Calculated properties

Crystal & Symmetry & Functional & Result & observed \\
\hline
Cs$_{2}$PdF$_{5}$ & P4/mmm & r2SCAN meta-GGA & valence-band separation E$_{v1}$ − E$_{v2}$ within the VBM spin channel 1.00 eV & - \\
AgPd$_{2}$Te$_{6}$ & C2/m & r2SCAN+rVV10 & heat of formation -0.16 eV atom⁻¹ & - \\
Nb$_{8}$Sn$_{2}$Ge & C2/m & r2SCAN meta-GGA & average interband ε₂ between 800 and 2500 nm 44 & - \\
RbNa$_{2}$CrH$_{6}$ & Pnnm & HSE06 hybrid DFT & calculated band gap E$_{g}$ 4.00 eV & - \\
ScMg$_{2}$Sn$_{2}$ & Cmcm & r2SCAN meta-GGA & wavelength of the reflectance dip 740 nm; R at the reflectance dip 63 % & - \\
CaMnO3 & Pnma & r2SCAN+U & Néel temperature 48 K; MFA critical temperature T$_{c}$ 71 K; Curie–Weiss temperature -93 K; magnon bandwidth W 16 meV; maximum magnon velocity 5.7 km/s; slowest magnon speed 4.6 km/s & Néel temperature = 120 K \\
Sc$_{3}$CSF & P2$_{1}$/m & r2SCAN meta-GGA & Bader volume averaged over Sc sites 12.6 Å^3; Bader volume averaged over C sites 17.8 Å^3; Bader volume averaged over S sites 25.9 Å^3; Bader volume averaged over F sites 11.6 Å^3 & - \\
Ca$_{4}$RhPd$_{3}$ & P4/mmm & r2SCAN meta-GGA & Ca-3d N(E$_{F}$) per eV per Ca atom 0.26; Rh-4d N(E$_{F}$) per eV per Rh atom 0.37; Pd-4d N(E$_{F}$) per eV per Pd atom 0.16 & - \\